Ti₂Se₉(0 1 1̄) (space group P1̄) (terminated by 3 Se over Se, from the bulk band edges) was studied in DFT-HSE06, where its ionization potential equals 5.7 eV.